DFT results

a regular Si-Si bond near the interface of SiO2 on Si(001) under 1.5% biaxial tension, 1.6 Å into the Si from interface 1, at a site bonded to 1 O + 3 Si by TASK (remark: one site in one model; shallow levels aren't counted) -> stable charge across the gap of Si 0.00 e